{"compound": "elementary reaction in which adsorbed [CH₃][N]1[Si]2[N]([CH₃])[C]12[CH₃] forms adsorbed cyclo[C(CH₃)(NCH₃)N(CH₃)Si] on Ni(111)", "method": "RPBE//rev-vdW-DF2", "remark": "further bonds break past the saddle; the top lies below the separated reactants or products", "transition-state energy relative to the adsorbed reactant [eV]": 0.66}
{"compound": "glassy WO₃", "system": "one N2 molecule", "method": "transition-state theory on r2SCAN+rVV10", "remark": "not checked against measurements; a learned potential made the glass; its cells are open ones, with large voids; uncertain by an order of magnitude or more; a real film may be far more permeable; in some cells the gas only turns or shifts at the saddle, or a lower path may be missing, or the top is approximate, as no saddle converged, or what the saddle joins is unconfirmed, or the barrier is only a lower bound for its path", "log10 of the permeation coefficient in mol/(m·s·Pa) (low-pressure limit, 25 °C, median of 3 cells)": -10.9, "log10 of the permeation coefficient in mol/(m·s·Pa) (low-pressure limit, 200 °C, median of 3 cells)": -11.6, "log10 of the permeation coefficient in mol/(m·s·Pa) (low-pressure limit, 400 °C, median of 3 cells)": -11.8}
{"compound": "amorphous Ga-Zn mixed oxide with a molar Ga-to-Zn ratio of 5:1", "system": "O atom (bonded to 2 Ga and 2 Zn; to 2 Ga and 1 Zn without the defect; 2.62 Å from the defect) at an O vacancy holding two H (charge 0; as two H on metals; the missing O was bonded to 3 Ga; nearest metals Ga at 1.7 Å, Ga at 1.9 Å, Ga at 2.1 Å, Zn at 2.9 Å and Ga at 3.0 Å)", "method": "HSE06 on r2SCAN geometries", "remark": "such values missed their lab check; a learned potential made the glass", "¹⁷O quadrupolar coupling constant C_Q [MHz]": 2.40}
{"compound": "reaction in which H₂O₂ oxidizes the Si-Si bond of the silicon model cluster SiH(SiH₃)₂-SiH₃ in water", "system": "1 M etchant, +6 explicit H2O, multi-step oxidation", "method": "r2SCAN-D4/SMD//B3LYP-D4", "remark": "this method missed its lab check", "free energy of the pre-reaction complex with respect to the isolated reactants at 25 °C [kJ mol⁻¹]": 31.5, "Gibbs free energy of the first transition state (Si-O bond formation and 2 H transfers) relative to the separated reactants at 25 °C [kJ mol⁻¹]": 80.7, "G(intermediate) − G(separated reactants) with the bond still intact at 25 °C [kJ mol⁻¹]": 75.7, "free energy of the second transition state (Si–O bond forming, Si–Si and O–O bonds breaking, hydrogen transfer) with respect to the isolated reactants at 25 °C [kJ mol⁻¹]": 75.3, "relative Gibbs energy of the post-reaction complex (25 °C, separated reactants as zero) [kJ mol⁻¹]": -433.5}
{"compound": "divanadium nitride", "space_group": "P-31m, #162", "system": "Si(N) defect, lowest-energy inequivalent site, rich limits bounded by the elemental phases or spontaneous vacancy formation, competing compounds not considered", "method": "RPBE on r2SCAN geometries", "remark": "not checked against measurements", "heat of solution of bulk silicon at the V-rich limit [eV]": 2.24, "heat of solution of bulk silicon at the N-rich limit [eV]": 4.78}
{"compound": "amorphous In-Zn mixed oxide with a molar In-to-Zn ratio of 5:1", "system": "Zn atom (bonded to 4 O; 3.83 Å from the defect) at an O vacancy (charge 0; the missing O was bonded to 3 In; nearest metals In at 1.7 Å, In at 1.8 Å, In at 2.1 Å, In at 3.5 Å and In at 3.8 Å)", "method": "DFT (r2SCAN)", "remark": "such values missed their lab check; a learned potential made the glass; it may ionize in a larger cell; the sign means little, as η is near 1", "nuclear quadrupole coupling constant C_Q of ⁶⁷Zn [MHz]": 15.8, "asymmetry parameter η of the electric field gradient tensor": 0.98}
{"compound": "S diffusion in fcc Rh along the Σ3 (111) symmetric tilt grain boundary with tilt axis [1-10]", "method": "DFT (r2SCAN)", "remark": "this method missed its lab check", "excess energy of S on a substitutional site over the most favorable S configuration there [eV]": 0.00, "energy of the S_Rh–V_Rh pair relative to the most stable S state there [eV]": 0.92, "energy of interstitial or interstitialcy S above the most favourable S configuration there [eV]": 0.93}
{"compound": "amorphous In-Ga-Zn oxide (In:Ga:Zn = 1:2:1)", "system": "Ga atom (with a share of the trapped electrons; neighbours O at 1.84, 1.91 and 2.02 Å; nearest metal Ga at 2.43 Å; 2.09 Å from the defect) at an O vacancy holding one H (charge -1; as H on metal; the missing O was bonded to 2 Ga and 1 Zn; nearest metals Ga at 1.4 Å, Ga at 2.1 Å, Zn at 2.6 Å, Ga at 2.9 Å and Ga at 3.1 Å)", "method": "DFT (r2SCAN)", "remark": "a learned potential made the glass; it may ionize in a larger cell; metals trap two of the electrons, and in HSE06 such forms are almost never as stable as charge +1", "n_s(defect) − n_s(no defect) within the same atom's sphere": 0.13}
{"compound": "tantalum arsenide", "space_group": "I4₁md, #109", "system": "freestanding (001) thin film (t = 0.59 nm), 4 atomic layers thick, inequivalent surfaces, Ta-terminated top with an ordered N overlayer at a coverage of 8.4 atoms/nm², 300 K, current along the high-conductivity in-plane <100> axis, atomic-sphere projection", "method": "DFT (r2SCAN)", "ballistic conductance projected onto the N adsorbate, normalized to the total [%]": 13.8, "G_layer/G_total (ballistic, layer 1 from the top, Ta) [%]": 23.0, "G_layer/G_total (ballistic, layer 2 from the top, As) [%]": 12.1, "G_layer/G_total (ballistic, layer 3 from the top, Ta) [%]": 33.4, "G_layer/G_total (ballistic, layer 4 from the top, As) [%]": 17.7}
{"compound": "monoclinic P21/c Hf₀.₅Zr₀.₅O₂ with 3.12% cation-site Ba doping and 1.56% of O sites vacant for charge compensation", "system": "epitaxially strained to the (111) plane of the polar phase at +2% biaxial strain, in its own lowest-energy orientation, single Zr₁₆Hf₁₅BaO₆₃ SQS", "method": "HSE06 on r2SCAN+rVV10 geometries", "remark": "not checked against measurements", "highest occupied level relative to that of the polar Pca2_1 film, aligned at the anions [eV]": -0.02, "conduction band minimum relative to that of the polar Pca21 film (aligned at the anions) [eV]": -0.01}
{"compound": "w-aluminum nitride", "system": "Ca(Al) defect, charge +1, spin 1, about Cs symmetry, nucleus: Ca with 5 N at 2.16 to 2.85 Å, part of the defect, 2.23 Å from the atom with the most spin", "method": "hybrid DFT (HSE06)", "local spin population from Voronoi analysis [electrons]": 0.099, "N_s↑ − N_s↓ in the atom's PAW sphere [electrons]": 0.015, "net p-electron spin within the atom's projector augmented-wave sphere [electrons]": 0.023, "integrated d spin density inside the atomic PAW sphere [electrons]": 0.068}
{"compound": "OH-terminated α-cristobalite SiO₂(101) with 4.9 single Si-OH groups per nm²", "system": "band of the Si-O stretch of OH bonded to Hf and Si (one mode per cell) at the reacting site after the step O-HfCl3* + glycol → O-HfCl2(OCH2CH2OH)* + HCl (earlier: HfCl4 binds at O-H and loses Cl as HCl), A_cell = 1.6 nm²", "method": "r2SCAN+rVV10", "remark": "not checked against measurements; the product may have lower forms", "infrared intensity per cell for polarization perpendicular to the surface [km/mol]": 30}